DFT results

rev-vdW-DF2 gives HfTi3Ge2Si6 (C2) an electronic density of states near the Fermi level (within about 0.4 eV) of 0.354 states/eV per atom. vdW-DF2 gives Co substituting for V (12-fold site) in V5Se4 (I4/m) (1 in 15) an electronic density of states near the Fermi level (within about 0.4 eV) of 0.838 states/eV per atom. GGA-PBEsol predicts that rhombohedral Pb1 Pd3 (R-3m) has an electronic density of states near the Fermi level (within about 0.4 eV) of 0.452 states/eV per atom. GGA-PBEsol gives the point defect V_Pt (q = 0) (12-fold site) in monoclinic B2 Ca3 Pd1 Pt6 (C2/m) (supercell size: 36 atoms) an electronic density of states near the Fermi level (within about 0.4 eV) of 0.279 states/eV per atom. r²SCAN predicts that the point defect Sc_Cu (q = 0) in tetragonal Cu1 Pd1 Sc2 (P4/mmm) (supercell size: 32 atoms) has an electronic density of states near the Fermi level (within about 0.4 eV) of 0.738 states/eV per atom. r²SCAN gives the point defect Al_Si in tetragonal Co4 Mn3 Si1 (I4/mmm) (1/4 substitution) an electronic density of states near the Fermi level (within about 0.4 eV) of 0.598 states/eV per atom, a spin polarization near the Fermi level of 63.93 %, a net spin magnetic moment per cell of 51.01 μ_B and a largest atomic spin magnetic moment of 3.187 μ_B. GGA-PBEsol predicts that the point defect V_Co (q = 0) in tetragonal Al5 Co1 (I4/mcm) (supercell size: 24 atoms) has an electronic density of states near the Fermi level (within about 0.4 eV) of 0.357 states/eV per atom. r²SCAN+rVV10 gives the point defect Co_Pt in rhombohedral Ag1 Cu2 Pt1 (R-3m) (25% Co substitution) an electronic density of states near the Fermi level (within about 0.4 eV) of 0.385 states/eV per atom, a spin polarization near the Fermi level of -15.69 %, a net spin magnetic moment per cell of 1.815 μ_B and a largest atomic spin magnetic moment of 2.033 μ_B. HSE predicts that Ta substituting for V (site 1 of 3) in V10Ga6C (P-31m) (1 in 20) has an electronic density of states near the Fermi level (within about 0.4 eV) of 0.488 states/eV per atom. mTASK predicts that the point defect V_N (q = 0) (site 2 of 4) in monoclinic Al1 As1 Ga2 N2 (Pm) (supercell size: 24 atoms) has an electronic density of states near the Fermi level (within about 0.4 eV) of 0.085 states/eV per atom. GGA-PBEsol gives the point defect Heᵢ (q = 0) in tetragonal Mg1 Rh1 Y2 (P4/mmm) (supercell size: 32 atoms) an electronic density of states near the Fermi level (within about 0.4 eV) of 0.765 states/eV per atom. r²SCAN gives the point defect Sn_Bi (11-fold site) in trigonal Ag1 Au4 Bi2 In3 (P3m1) (1/6 substitution) an electronic density of states near the Fermi level (within about 0.4 eV) of 0.372 states/eV per atom. r²SCAN+D3(BJ) predicts that Mg substituting for Sc (12-fold site) in Sc5Pd4Si6 (C2/m) (1 in 10) has an electronic density of states near the Fermi level (within about 0.4 eV) of 0.321 states/eV per atom. HISS predicts that a neutral H interstitial in Ta3Si2 (P4/mbm) (30-atom cell) has an electronic density of states near the Fermi level (within about 0.4 eV) of 0.384 states/eV per atom. optB88-vdW gives the point defect Cl_S (site 2 of 6) in trigonal Nb1 S6 Se4 Sn4 (P3m1) (1/24 substitution) an electronic density of states near the Fermi level (within about 0.4 eV) of 0.249 states/eV per atom. r²SCAN+rVV10 predicts that trigonal As1 Co12 P11 Ta6 (P31m) has an electronic density of states near the Fermi level (within about 0.4 eV) of 0.543 states/eV per atom.